Simulation summary

Task: estimate the r²SCAN result for a (210) slab of bismuth copper sulfide BiCu₃S₄ (Pmn2₁).
Answer: electron work function 5.16 eV